DFT results

| crystal | space group | system | method | remark | substitution energy E_sub [eV] |
|---|---|---|---|---|---|
| Ga8Te3Se4S | #1 | Bi on the Se site (BiSe) (site 3 of 4), on 1 of 8 sublattice sites | LDA | doubtful: it includes the strain energy of another functional's geometry | 1.86 |
| Sn2GeSeTe2 | P3m1 | P substituting for Se (next to 6 Sn), 1 in 6 | LDA | doubtful: it includes the strain energy of another functional's geometry | 0.79 |
| ZrCo6Ge6 | Immm | Si substituting for Ge (site 3 of 3), 1 in 12 | MACE-MPA-0 (machine-learned potential) | - | -0.56 |
| hcp Ni | P63/mmc | Au substituting for Ni, 1 in 36 | PET-OMat-S (machine-learned potential) | - | 0.65 |
| Ni-Au-In compound Ni2Au2In | #15 | Hg on the Au site (HgAu) (next to 2 Au, 2 In and 6 Ni), on 1 of 12 sublattice sites | r2SCAN | - | 0.31 |
| SrMg2Pd | Cmcm | La substituting for Sr, 1 in 8 | r2SCAN | - | -0.24 |
| GeBiTe3 | #162 | Se on the Te site (SeTe), on 1 of 18 sublattice sites | MACE-MPA-0+D3(BJ) (machine-learned potential) | - | -0.28 |
| 2H-niobium diselenide | #194 | As on the Se site (AsSe), on 1 of 16 sublattice sites | HSE06+D3(BJ) | doubtful: it includes the strain energy of another functional's geometry | 1.67 |
| AgCu2Al4 | I4mm | Mn substituting for Cu (next to 8 Al and 4 Cu), 1 in 10 | r2SCAN+rVV10 | - | -0.10 |
| Ta3B2 (tantalum boride) | #127 | Hf on the Ta site (HfTa) (12-fold site), on 1 of 24 sublattice sites | HSE06 | - | 1.05 |
| Zr3Ir2NiZnAl2 | Cm | Ti substituting for Zr (site 1 of 2), 1 in 9 | HSE06 | - | 0.45 |
| B2 PdAl | Pm-3m | Bi substituting for Al, 1 in 16 | rev-vdW-DF2 | doubtful: it includes the strain energy of another functional's geometry | 2.88 |